First-principles data

At the r²SCAN level, V2GeO6 [C2/m] shows a DOS within ~0.2 eV of EF of 0.353 states/eV per atom, a DOS spin polarization near EF of 100 % and a maximum local spin moment of 0.899 μB.
At the GGA-PBEsol level, a Cu2Ti(10-10) slab [P6_3/mmc] (film 8.3 angstroms in thickness) shows a DOS within ~0.2 eV of EF of 1.039 states/eV per atom, a DOS spin polarization near EF of 10.76 % and a maximum local spin moment of 0.858 μB.
At the rMS-RPBEl level, a (100) film of Ta4Ga2C (about 7 Å thick (on the ordered crystal's own axes), with Nb for the outermost Ta) shows a DOS within ~0.2 eV of EF of 0.688 states/eV per atom.
According to HISS, an AgAu8Pd2(110) slab [C2/m] (film 7.8 angstroms in thickness) has a DOS within ~0.2 eV of EF of 0.182 states/eV per atom.